Calculated properties

Within transition-state theory on ωB97M-V//r2SCAN+rVV10, the reaction [C4H10O3P]* + Ru(chd)(CO)3 → [C4H10O3P]Ru(chd)(CO)2* + CO (Ru(chd)(CO)3 = tricarbonyl(1,3-cyclohexadiene)ruthenium) at a full inhibitor layer of butylphosphonic acid (bound by BuPO3H2 + OH* → PC4H10O3* + H2O; 3.4 per nm²) on a-SiO2 (4.1 OH/nm²) (10 Pa gas pressure, 1.45 nm² cell) (remark: not checked against measurements; from a constrained structure, not a true saddle; one patch of a glass that a learned potential made; the slab has a lower form; with estimated vibrations) is found to have a Arrhenius activation energy of the reaction from the adsorbed state (250 °C) of 1.41 eV, a log10 of the rate constant of the reaction from the adsorbed state in s⁻¹ (250 °C) of 0.4, a log10 of the reverse rate constant in s⁻¹ (250 °C) of 9.4 and a log10 of the reaction probability per collision (250 °C) of -11.8.